Calculations on hexagonal Ta3AlC2(0001) on top of olivine-type BeAl2O4(100) with r2SCAN+rVV10 yield a closest atomic contact across the interface of 2.36 Å and an interface dipole of 1.65 eV. With r2SCAN+rVV10, we obtain for F-43m InSb(110) on P4mm BaTiO3(110) a work of separation of 0.630 J/m^2, a closest atomic contact across the interface of 2.13 Å and an interface dipole of 0.672 eV. Calculations on P21/c NdS2(100) on Fm-3m AgCl(100) with r2SCAN+rVV10 yield a work of separation of 0.932 J/m^2, a closest atomic contact across the interface of 2.57 Å and an interface dipole of 0.222 eV. With r2SCAN+rVV10, we obtain for Bi(0001) on a B-type pentoxide-type Ta2O5(111) substrate a separation between the metal and substrate slabs of 2.42 Å. Calculations on MAX-phase Zr2InN(0001) on top of trigonal ZrSe2(0001) with r2SCAN+rVV10 yield a closest atomic contact across the interface of 2.58 Å and an interface dipole of -0.674 eV. With r2SCAN+rVV10, we obtain for fcc Al(111) on top of trigonal SrZn2P2(0001), fit 4 a closest atomic contact across the interface of 2.57 Å and an interface dipole of -0.0746 eV. Calculations on a hexagonal LaSeF(10-10)/cubic CsF(100) stack with r2SCAN+rVV10 with HSE06 band edges yield a VBO (LaSeF − CsF) of 3.18 eV and a CBO (LaSeF − CsF) of -1.72 eV. Calculations on Fm-3m Cu(111) on I4/mcm TiSb2(101) with r2SCAN+rVV10 yield a work of separation of 2.15 J/m^2, a closest atomic contact across the interface of 2.44 Å and a Φ(Cu) − Φ(TiSb2) of 0.609 eV. Calculations on Pm-3n Mo3Si(111) on P63/mmc TaS2(0001) with r2SCAN+rVV10 yield a work of separation of 2.79 J/m^2, a closest atomic contact across the interface of 2.46 Å and a Φ(Mo3Si) − Φ(TaS2) of -1.92 eV. Calculations on an orthorhombic Ca3GeO(121)/rhombohedral Y6WO12(01-12) stack with r2SCAN+rVV10 with HSE06 band edges yield a VBO (Ca3GeO − Y6WO12) of 4.74 eV and a CBO (Ca3GeO − Y6WO12) of 0.930 eV. With r2SCAN+rVV10 with HSE06 band edges, we obtain for a rhombohedral Y6WO12(01-12)/orthorhombic Ag3PS4(110) stack a VBO (Y6WO12 − Ag3PS4) of -2.15 eV and a CBO (Y6WO12 − Ag3PS4) of -0.0292 eV. Calculations on cubic NiAl(110) on top of cubic MnO(100) with r2SCAN+rVV10 (remark: this method failed a lab check: work of separation) yield a work of separation of 1.26 J/m^2.